First-principles data

ordered ZrTiAs0.5Sb0.5 (I4mm, #107) was studied in DFT (PBEsol), where its formation energy per atom equals -0.87 eV per atom.